Relaxed structures from a DFT study of the aqueous cleavage of the Si-N bond of Si(OSi(OH)3)(OH)2-NHSiH3 (a cluster model of nitride with silica on it) by H3PO4 with H3O⁺; 3 further explicit waters, its parts already together

They can include metastable forms and fragments. Learned potentials proposed many of the starting structures.

The reactants' complex (21 H, 1 N, 14 O, 1 P and 3 Si atoms, charge +1, singlet), relaxed in B3LYP-D4 in a continuum of water:
40
pbc="F F F"
O 2.053 0.309 -1.925
Si 1.746 -1.25 -1.576
O 0.83 -1.912 -2.738
O 3.191 -2.005 -1.474
O 0.938 -1.358 -0.156
Si 0.684 -1.486 1.417
O 1.367 -0.369 2.348
O 1.042 -2.99 1.893
N -1.11 -1.226 1.597
Si -1.837 -1.144 3.284
O -1.421 1.29 0.602
P -0.466 2.433 0.899
O -0.264 3.314 -0.401
O 0.848 2.04 1.515
O -1.132 3.461 1.919
O -2.03 0.664 -1.765
O -1.827 -1.924 -2.102
O 3.046 1.861 -0.079
O 0.041 1.907 -2.653
H 2.491 0.887 -1.222
H -0.144 -1.961 -2.583
H 3.219 -2.951 -1.264
H 1.195 0.594 2.104
H 1.096 -3.226 2.832
H -1.306 -0.282 1.149
H -1.474 0.187 3.799
H -3.29 -1.315 3.102
H -1.226 -2.241 4.058
H -1.969 -0.339 -1.878
H -0.115 2.818 -1.258
H -1.625 -1.913 1.026
H -1.832 0.901 -0.775
H -1.26 1.093 -2.271
H -2.017 3.774 1.664
H -1.979 -2.438 -1.29
H -2.457 -2.277 -2.753
H 2.281 1.966 0.54
H 3.746 1.444 0.446
H 0.132 2.336 -3.518
H 0.835 1.324 -2.516

The products' complex (21 H, 1 N, 14 O, 1 P and 3 Si atoms, charge +1, singlet), relaxed in B3LYP-D4 in a continuum of water:
40
pbc="F F F"
O 1.457 -1.815 -2.526
Si 0.324 -0.787 -3.115
O -0.09 -1.293 -4.606
O 0.824 0.742 -3.284
O -0.963 -0.841 -2.098
Si -1.758 -0.629 -0.72
O -1.962 0.948 -0.33
O -3.219 -1.326 -0.76
N -1.342 1.977 2.291
Si -1.093 3.791 2.237
O 1.621 -1.352 0.105
P 0.5 -1.905 0.922
O -0.865 -1.207 0.533
O 0.638 -1.704 2.457
O 0.29 -3.437 0.779
O 2.272 1.235 0.651
O 0.423 -4.277 -1.631
O 1.1 0.77 3.025
O 0.504 2.329 -1.172
H 1.679 -1.667 -1.569
H -0.247 -2.237 -4.758
H 0.724 1.368 -2.508
H -2.683 1.458 -0.733
H -3.339 -2.19 -1.185
H -2.116 1.699 2.909
H 0.123 3.992 1.432
H -2.304 4.346 1.606
H -0.932 4.21 3.641
H 0.349 -3.81 -0.183
H -0.481 1.488 2.639
H 0.834 -0.746 2.754
H 3.214 1.439 0.55
H -1.558 1.582 1.351
H 2.164 0.289 0.384
H 0.842 -3.523 -2.105
H 1.028 -5.027 -1.748
H 1.585 0.997 3.834
H 1.662 1.054 2.255
H -0.361 2.048 -0.821
H 1.157 2.011 -0.504

An intermediate (21 H, 1 N, 14 O, 1 P and 3 Si atoms, charge +1, singlet), relaxed in B3LYP-D4 in a continuum of water:
40
pbc="F F F"
O 1.446 0.538 -2.332
Si 1.434 -0.97 -1.66
O 0.316 -1.813 -2.481
O 2.908 -1.661 -1.808
O 1.134 -0.944 -0.076
Si 0.185 -0.52 1.21
O 0.906 -0.148 2.643
O -1.461 -0.757 1.072
N 0.277 -2.42 1.79
Si 1.877 -3.24 1.619
O -2.309 1.819 0.398
P -0.902 2.334 0.556
O -0.472 3.261 -0.639
O 0.124 1.196 0.676
O -0.774 3.262 1.809
O -2.823 0.794 -1.903
O -2.193 -1.666 -1.407
O 1.225 2.564 3.336
O -0.755 1.951 -2.939
H 2.073 1.194 -1.99
H -0.617 -1.817 -2.155
H 3.343 -1.658 -2.673
H 1.055 0.802 2.836
H -1.986 0.056 0.909
H -0.058 -2.469 2.759
H 2.947 -2.264 1.886
H 1.917 -4.333 2.617
H 1.942 -3.789 0.253
H -2.635 -0.201 -1.784
H -0.589 2.857 -1.55
H -0.424 -2.94 1.248
H -2.709 1.214 -0.973
H -2.054 1.189 -2.439
H 0.005 3.055 2.42
H -2.016 -1.564 -0.44
H -2.844 -2.379 -1.504
H 1.107 2.732 4.285
H 2.076 2.973 3.105
H -0.744 2.37 -3.814
H 0.062 1.393 -2.864

An intermediate (21 H, 1 N, 14 O, 1 P and 3 Si atoms, charge +1, singlet), relaxed in B3LYP-D4 in a continuum of water:
40
pbc="F F F"
O 2.493 -0.869 -0.618
Si 1.285 -1.296 -1.632
O 1.227 -0.419 -3.015
O 1.495 -2.854 -2.06
O -0.141 -1.049 -0.913
Si -1.19 -0.266 0.068
O -1.344 1.165 -1.08
O -2.811 -0.53 -0.009
N -1.116 -1.748 1.33
Si -1.899 -3.303 0.822
O 1.852 1.357 0.741
P 0.828 1.227 1.821
O 0.525 2.529 2.617
O 1.225 0.236 2.96
O -0.548 0.757 1.227
O -1.306 0.57 -3.606
O -0.226 4.562 1.165
O 0.464 2.988 -1.063
O 1.849 -2.055 1.902
H 2.374 -0.006 -0.137
H 1.959 -0.453 -3.648
H 1.675 -3.519 -1.379
H -1.434 0.927 -2.063
H -3.335 0.083 -0.546
H -0.124 -1.931 1.561
H -1.796 -3.417 -0.643
H -1.154 -4.393 1.488
H -3.299 -3.26 1.283
H 1.174 2.492 -0.601
H 0.232 3.333 2.073
H 1.534 -0.674 2.631
H 0.196 3.666 -0.405
H -1.899 -0.145 -3.886
H -0.406 0.174 -3.6
H -1.165 4.788 1.269
H -1.535 -1.44 2.217
H 0.259 5.386 1.342
H -0.639 1.912 -1.046
H 2.309 -1.829 1.067
H 2.411 -2.695 2.366
